First-principles data

Task: estimate the PBEsol on HSE06 geometries result for Ca on Y's site next to interstitial H in cubic Y2O3 (Ia-3) (charge -1, spin 1/2, on the Y site with 6 O at a mean 2.28 Å, about C1 symmetry, nucleus: O with 4 Y at 2.26 to 2.31 Å and 1 H at 2.50 Å, 2.5 Å from the atom with the most spin) (remark: this charge is never the stable one).
Answer: isotropic ¹⁷O hyperfine coupling a -11.7 MHz, axial ¹⁷O hyperfine coupling b (A∥ = a + 2b) -9.55 MHz, quadrupole coupling eQVzz/h of ¹⁷O -0.83 MHz and net spin on the atom (in its Voronoi cell) 0.060 electrons

Task: estimate the r2SCAN on HSE06 geometries result for the F-Al pair (F_O–Al_Hf) in polar orthorhombic hafnium dioxide (No. 29) (charge +1, spin 1/2, on the O site with 3 Hf at a mean 2.10 Å, about C1 symmetry, nucleus: Hf with 7 O at 2.08 to 2.24 Å, 3.6 Å from the atom with the most spin) (remark: a lower, rearranged state exists; the electron may be partly the host's own; the isotropic part lacks core polarization).
Answer: isotropic ¹⁷⁷Hf hyperfine coupling a -10.9 MHz and axial ¹⁷⁷Hf hyperfine coupling b (A∥ = a + 2b) 0.26 MHz